vdW-DF-cx run on Ge3Si [P-6m2], neutral H interstitial, 32-atom cell finished: calculated energy gap between occupied and unoccupied states = 0.000 eV
HSE06 run on SnSiO₄ [#65], N-for-O substitution (N_{O}) (3-fold site), site fraction 1/16 finished: calculated energy gap between occupied and unoccupied states = 2.609 eV, M_tot per cell = 1 μ_B, maximum local spin moment = 0.594 μ_B
r2SCAN run on half-Heusler ScNiSb [#216], neutral antisite Sc on the Ni sublattice (Sc_{Ni}), 24-atom supercell finished: calculated energy gap between occupied and unoccupied states = 0.000 eV
HSE06 run on TaP [I41md] finished: calculated energy gap between occupied and unoccupied states = 0.100 eV
PBEsol run on Ga₃As₂Sb [#156], Ge-for-Sb substitution (Ge_{Sb}), site fraction 1/4 finished: calculated energy gap between occupied and unoccupied states = 0.000 eV
PBE run on In₄PAs₃ [#160] finished: calculated energy gap between occupied and unoccupied states = 0.000 eV
LDA run on In₂PAs [#160], neutral antisite P on the In sublattice (P_{In}) (next to 3 As and 1 P), 28-atom supercell finished: calculated energy gap between occupied and unoccupied states = 0.000 eV
PBE run on HfZr2S6 [P-3m1] finished: calculated energy gap between occupied and unoccupied states = 0.000 eV